ωB97M-V/SMD//B3LYP-D4 gives the ZnSe model cluster Zn(OH)(H2O)2-SeH at the first transition state of its zinc–selenium bond cleavage by H3PO4 in aqueous medium (3 further explicit waters, etchant at 1 mol/L, a path on which the metal first binds the new group; at this point: Zn-O forms) a Wiberg bond order between the central Zn and the leaving Se of 0.41, an IAO charge on the central Zn atom of 1.46 e, a q_IAO(leaving Se) of -0.78 e and a WBI(Zn–O, forming) of 0.03.